DFT results

Within MACE-MPA-0+D3(BJ) (machine-learned potential), HfSnPtSe6 (Cm) is found to have a shear modulus (Hill average) of 19.20 GPa, a Young's modulus (Hill average) of 49.24 GPa and a Poisson's ratio (Hill average) of 0.282.